Q: What does r2SCAN give for a (0001)-oriented surface of Ta2Co3Ga (P63/mmc, No. 194)?
A: The surface energy per unit area is 2.45 J m-2.

Task: estimate the r²SCAN+rVV10 result for a (100)-oriented surface of InAl4Sb5 (Imm2, No. 44).
Answer: surface energy per unit area 0.71 J m-2

Q: What does r2SCAN give for a (331)-oriented surface of TaW2Mo (Fm-3m, No. 225)?
A: The surface energy per unit area is 3.50 J m-2.

Q: What does r2SCAN give for a (11-23)-oriented surface of Fe4Ni5Al10 (R-3m, No. 166)?
A: The surface energy per unit area is 2.05 J m-2.